The 193Ir Mössbauer spectrum of BaIrCuZn [R3m] was studied in DFT (r2SCAN), where its isomer shift at Ir nuclei with respect to a metallic Ir absorber equals 0.91 mm/s.